Calculated properties

Task: estimate the PBE result for ScGaBi2O6 (space group R3) (+1.6% uniaxial strain along [11-20]).
Answer: V/N 13 Å³ per atom